Within r²SCAN, AgTi2S4 (space group C2/m) is found to have a g(E_F) of 0.55 per eV per atom.